crystal, symmetry, theory, bulk modulus B [GPa]
Fe₃Mn₄, P6/mmm, r²SCAN, 98